Simulation summary

Crystal & System & Theory & Remark & Result \\
\hline
the gas-phase reaction BiEt3 + H2O → BiEt2(OH) + C2H6 & - & ωB97M-V//PBE0-D3(BJ) & not checked against measurements & enthalpy change of the reaction at 298 K -35.9 kJ mol⁻¹; Gibbs energy change on reaction at 298 K and 1 bar -41 kJ mol⁻¹; Gibbs energy change on reaction at 500 K and 1 bar -45 kJ mol⁻¹; Gibbs energy change on reaction at 700 K and 1 bar -49 kJ mol⁻¹ \\
GaN (10-10) (clean surface, in-plane strain −3.0%) & reaction NH3(g) → NH2* + H* (dissociative adsorption; NH2 goes to the Ga atom and H to the N atom) at two bonded surface atoms (bare Ga and bare N), 1.24 nm² cell & r2SCAN+rVV10 & - & difference in zero-point energy between the transition state and the adsorbed state -0.14 eV; ZPE contribution to the saddle-point energy relative to the separated reactants -0.03 eV; ZPE(adsorbed state before reaction) − ZPE(separated reactants) 0.11 eV; zero-point vibrational energy (ZPVE) correction to the reaction energy of the product relative to the separated reactants 0.12 eV \\
rutile titania & titanium vacancy defect, charge 0, spin 1, about C1 symmetry, nucleus: O with 1 O at 1.21 Å and 2 Ti at 2.41 to 2.61 Å, 1.21 Å from the atom with the most spin & r2SCAN on HSE06 geometries & the state is in doubt; in a test radical the isotropic part was over 25% off the all-electron value & isotropic part of the ¹⁷O hyperfine tensor -50.1 MHz; ¹⁷O anisotropic hfi parameter (A∥ − a)/2 38.2 MHz \\
the gas-phase dissociative ionization e⁻ + MoEtCl3 → MoCl3 + C2H5⁺ + 2 e⁻ & - & B2GP-PLYP-D3(BJ)//ωB97X-D3(BJ) & not checked against measurements & 0 K thermochemical limit for the reaction 10.38 eV \\
low-density amorphous structure of InGaZnO4 at 5.53 grams per cubic centimetre & Zn atom (bonded to 3 O; to 4 O without the defect; 3.23 Å from the defect) at an O vacancy holding one H (charge -1; as H on metal; the missing O was bonded to 2 In and 1 Ga; nearest metals In at 1.4 Å, In at 2.1 Å, Ga at 2.7 Å, Ga at 3.2 Å and Zn at 3.2 Å) & LAK on r2SCAN geometries & such values missed their lab check; a learned potential made the glass; it may ionize in a larger cell; metals trap two of the electrons, and in HSE06 such forms are almost never as stable as charge +1 & ⁶⁷Zn C_Q 50.7 MHz \\
step in which adsorbed CH3C(C)O and adsorbed O react to give adsorbed CH2C(C)O and adsorbed OH on Mo(321) & - & RPBE//rev-vdW-DF2 & not checked against measurements & ΔrE for separately adsorbed species 0.71 eV \\
N on O's site in amorphous Ga-Zn oxide (Ga:Zn = 2:1) & at an O site originally bonded to Ga at 1.89 Å, Ga at 1.93 Å, Ga at 1.96 Å & HSE06 hybrid DFT & a learned potential made the glass; not checked against measurements, and a related check on crystals missed; the RPA puts such levels lower in energy; one site in one model; includes a lasting rearrangement of the glass & trap depth Ec − Et (1-/1+) 1.48 eV \\
the gas-phase reaction Ru(tmm)(CO)2 + SiH3NHSiH3 → RuH(N(SiH3)2)(tmm)(CO)2 & second reactant: a molecular model of an imide bridge; surface modeled: silicon nitride; tmm: trimethylenemethane & PW6B95-D3(BJ)//ωB97X-D3(BJ) & not checked against measurements; the pair has a much lower bound form, so the molecule may stay on the site instead; a species has a lower, rearranged form; a species is a high-lying triplet, not what would really form & ΔH of reaction at 298 K 165.6 kJ mol⁻¹ \\
gas-phase reaction TiCp2Cl2 + HF → TiCp2FCl + HCl & - & transition-state theory on ωB97M-V//PBE0-D3(BJ) & not checked against measurements; the barrier from the reactants' complex may be much higher & log10 of the reaction frequency per molecule (s⁻¹) in 100 Pa of co-reactant at 200 °C -2.6; log10 of the reaction frequency per molecule (s⁻¹) in 100 Pa of co-reactant at 300 °C -1.7; log10 of the reaction frequency per molecule (s⁻¹) in 100 Pa of co-reactant at 400 °C -1.0 \\
In–O bond cleavage in In(OH)2(H2O)-OIn(OH)2(H2O) (In2O3 cluster model) by acetic acid in aqueous solution & 3 further explicit waters, etchant at 1 mol/L, a path on which the metal first binds the new group & ωB97M-V/SMD//B3LYP-D4 & this method missed its lab check; includes the metal's uptake of water; the metal may hold too few waters; forms with a further bridge, which can be much lower, were left out & Gibbs free energy of the reactant complex relative to the separated reactants at 25 °C -58.3 kJ mol⁻¹; ΔG‡(TS1) vs. separated reactants (In–O formation, 25 °C) -48.6 kJ mol⁻¹; Gibbs free energy change from the separated reactants to the bond-intact intermediate bearing a new non-water ligand on the metal center at 25 °C -70.2 kJ mol⁻¹; Gibbs energy of the second transition state relative to the separated reactants (In-O forms and In-O breaks, 25 °C) -39.0 kJ/mol; Gibbs free energy of the product complex relative to the separated reactants at 25 °C -49.2 kJ mol⁻¹ \\
C36 Cr2Ti & r2SCAN structure & LAK & - & areal ballistic conductance for transport normal to the (0001) plane 0.413 ×10¹⁵ S/m²; areal ballistic conductance for transport normal to the (10-10) plane 0.456 ×10¹⁵ S/m²; areal ballistic conductance for transport normal to the (11-20) plane 0.457 ×10¹⁵ S/m²; areal ballistic conductance for transport normal to the (10-11) plane 0.460 ×10¹⁵ S/m² \\
amorphous HfO2 between Ru(0001) electrodes & Hf atom (bonded to 5 O at 2.09 to 2.15 Å and 2 Ru at 2.86 to 3.27 Å; 2.0 Å from the defect's centre; 2.6 Å into the amorphous HfO2 from the electrode's outer plane) at an O vacancy (2.2 Å into the amorphous HfO2 from the electrode's outer plane) in a stack & r2SCAN ΔSCF & atoms' shifts narrowly missed their lab check; one small model of the interface; the stack has a lower, rebuilt form; includes a wider rearrangement of the stack; a final state screened by an electron from the metal, up to 1 eV under the poorly screened one; the oxide's binding energies are probably too high & Hf 4f binding energy relative to gas-phase HfF4 (solid referenced to the Fermi level, gas to the vacuum level) -9.26 eV \\
bare Ru(0001) & full inhibitor layer of butyl(dimethylamino)dimethylsilane (bound by SiMe2(nBu)(NMe2) → SiC8H20N* + ½ H2), 1.57 nm² cell, 1.9 molecules per nm² & rev-vdW-DF2//r2SCAN+rVV10 & r2SCAN+rVV10 missed its lab check on layers' densities and losses & mean ΔE_rxn per molecule -1.23 eV; ΔEr of re-attaching the weakest-held molecule -0.95 eV \\
rock-salt magnesia & gallium at the magnesium position, charge +1, no free-carrier scattering, 1e20 defects/cm³ & r2SCAN + T-matrix and Boltzmann transport & this method missed its lab check on dopants that give free carriers; the defect's scattering is probably a little low & average defect scattering rate of 2 THz phonons from the force-constant difference alone 0.018 ns⁻¹; average defect scattering rate of 3 THz phonons from the force-constant difference alone 0.094 ns⁻¹; average defect scattering rate of 4 THz phonons from the force-constant difference alone 0.24 ns⁻¹; average defect scattering rate of 6 THz phonons from the force-constant difference alone 2.3 ns⁻¹; average defect scattering rate of 8 THz phonons from the force-constant difference alone 26 ns⁻¹; average defect scattering rate of 12 THz phonons from the force-constant difference alone 70 ns⁻¹ \\
α-cristobalite SiO2 cut along the (101) plane and hydroxylated to 4.9 Q³ Si–OH groups per nm² & etch step (*O)3SiCl + HF(g) + H2O(g) → (*O)2SiClF + *OH + H2O(g) (HF breaking the Si-O back bond, with H2O as the proton's relay), 1.63 nm² cell & r2SCAN+rVV10 & - & E_HOMO (slab, before reaction, vs. vacuum) -8.23 eV; position of the slab's lowest empty level prior to reaction, with the vacuum level set to zero -1.58 eV; change in outward dipole moment per cell from the initial surface to the transition state 0.25 e Å \\
Pca2₁ HfO2 with 3.12% Mg on cation sites, compensated by vacancies on 1.56% of O sites & (111) film at 0% biaxial strain, one quasi-random Hf31MgO63 cell, single domain, axis 1 the long one and 3 along the polarization as counted from fluorite & r2SCAN+rVV10 & not checked against measurements & e33 -1.27 C/m2; e31 -1.46 C/m2; e32 -1.39 C/m2; e15 -0.23 C/m2; e24 0.61 C/m2 \\